First-principles data

ZrSiO4 in I41/amd, interstitial F
functional: r²SCAN
Bader charge on F for defect charge state q = -1: -0.77 e